Computed values

[RS-DDH] SrCO3 [Ama2]: computed widest band gap in the vicinity of the Fermi level = 8.584 eV, computed energy of the lowest unoccupied state relative to the highest occupied state = 8.584 eV
[r2SCAN] pyrochlore Sc2Si2O7 [Fd-3m], Cd substituting for Sc, 1 in 8: computed widest band gap in the vicinity of the Fermi level = 4.157 eV, computed energy of the lowest unoccupied state relative to the highest occupied state = 0.000 eV
[HSE06] chalcopyrite CuAlS2 [I-42d, No. 122], Sb atom occupying a S lattice site, 1/16 substitution: computed widest band gap in the vicinity of the Fermi level = 1.385 eV, computed energy of the lowest unoccupied state relative to the highest occupied state = 0.000 eV, M_tot per cell = 1 μ_B, maximum site-projected spin moment = 0.381 μ_B; vs experimental value: undoped CuAlS2 (chalcopyrite, I-42d): band gap 3.5 eV (direct)
[r2SCAN+rVV10] tetragonal Fe2Ge3 [P-4c2, No. 116]: computed widest band gap in the vicinity of the Fermi level = 0.290 eV, computed energy of the lowest unoccupied state relative to the highest occupied state = 0.290 eV
[HSE06] Hf2SnGeO8 [Pm], N substituting for O (site 5 of 8), 1 in 16: computed widest band gap in the vicinity of the Fermi level = 2.410 eV, computed energy of the lowest unoccupied state relative to the highest occupied state = 2.410 eV, M_tot per cell = 1 μ_B, maximum site-projected spin moment = 0.554 μ_B
[TPSSh] BaH2Cu3V2O10 [C2/m], neutral V-on-Cu antisite (2-fold site), 36-atom cell (remark: not the ground state; doubtful: the run may have ended in a false, metastable or unconverged electronic or spin state): computed widest band gap in the vicinity of the Fermi level = 0.733 eV, computed energy of the lowest unoccupied state relative to the highest occupied state = 0.341 eV, M_tot per cell = 4 μ_B, maximum site-projected spin moment = 0.712 μ_B
[HISS] 2H-CuAlO2, Rh atom occupying a Cu lattice site, x_Rh = 12.5% (remark: doubtful): computed widest band gap in the vicinity of the Fermi level = 1.416 eV
[PBE0] cubic Cu3N [Pm-3m, No. 221]: computed widest band gap in the vicinity of the Fermi level = 1.626 eV, computed energy of the lowest unoccupied state relative to the highest occupied state = 1.626 eV; vs experimental value: optical gap 1.92 eV (anti-ReO3, UV-vis absorption)